Within r2SCAN+rVV10, Ca-alloyed SrTiO₃ perovskite with 4 Ca on the Sr sublattice per 8 formula units (one quasi-random arrangement, film strained +2% biaxially in the (110) plane, P1 structure) (remark: not checked against measurements; for one orientation of the dopants) is found to have a ⟨σ∥⟩ (tension positive) of 6.5 GPa.